Simulation summary

PET-OMat-S (machine-learned potential) gives La₄Al₃FeO₁₂ (#229) a vt (polycrystal) of 4.216 km/s and a θD from elastic constants of 622.3 K.
PET-OMat-S (machine-learned potential) predicts that ordered HgTe₀.₂₅S₀.₇₅ (#215) has a vt (polycrystal) of 1.424 km/s and a θD from elastic constants of 154.4 K.
SevenNet-0 (machine-learned potential) predicts that CsRbSnCl₆ (#216) has a vt (polycrystal) of 0.938 km/s and a θD from elastic constants of 97.46 K.
PBE gives In3GaP2As2 (Fmm2) a vt (polycrystal) of 2.510 km/s and a θD from elastic constants of 279.1 K.
rigid-ion Morse (force field) gives Mg₂TiGeO₆ (#146) a vt (polycrystal) of 4.436 km/s and a θD from elastic constants of 678.6 K.
SevenNet-0 (machine-learned potential) predicts that BaSr₂Ti₃O₉ (#164) has a vt (polycrystal) of 4.308 km/s and a θD from elastic constants of 612.5 K.
MACE-MPA-0 (machine-learned potential) gives Sc2AlInO6 (R3) a vt (polycrystal) of 4.193 km/s and a θD from elastic constants of 619.1 K.
SevenNet-0+D3(BJ) (machine-learned potential) gives BaSrCa2F8 (P2/m) a vt (polycrystal) of 2.615 km/s and a θD from elastic constants of 346.6 K.
LDA predicts that LaScO₃ (lanthanum scandate) (#12) has a vt (polycrystal) of 2.823 km/s and a θD from elastic constants of 394.3 K.
PET-MAD-S 1.6+D3(BJ) (machine-learned potential) gives InBiSb₂Se₂Te₄ (#6) a vt (polycrystal) of 1.549 km/s and a θD from elastic constants of 163.6 K.
PET-OMat-S (machine-learned potential) predicts that Pb₃Sn₂Se₃S₂ (#8) has a vt (polycrystal) of 1.517 km/s and a θD from elastic constants of 165.8 K.
SevenNet-0 (machine-learned potential) predicts that ordered Hf₀.₂₅Zr₀.₇₅O₂ (#1) has a vt (polycrystal) of 3.480 km/s and a θD from elastic constants of 503.8 K.